Calculated properties

Compound, Space group, Method, Remark, Relative energy taking the Pmm2 atomic ordering with 57% unlike-species pairs as zero [meV/atom]
V2TiReS8, Amm2, BEEF-vdW, doubtful: it includes the strain energy of another functional's geometry, 5.977